Simulation summary

Q: What does DFT (PBEsol) give for Rh diffusion in bulk hcp Ru (remark: the same calculation in r2SCAN missed its lab check)?
A: The activation energy of diffusion, E_a, with any defect formation energy included is 5.46 eV.